DFT results

Calculations on Co3Sr2BaO6 (space group C2, #5) with r2SCAN yield a formation energy per atom of -2.00 eV/atom.